{"compound": "InAl2As3", "space_group": "Imm2", "system": "Se substituting for As (next to 3 Al and 1 In), 6.67% Se", "method": "PBE", "mean dopant-site bond length (CN = 4) [Å]": 2.638}
{"compound": "Na3LiAl4O8", "space_group": "C2", "system": "neutral Na vacancy (site 2 of 2), 32-atom cell, from the pure elements", "method": "r2SCAN", "defect formation energy [eV]": 4.65}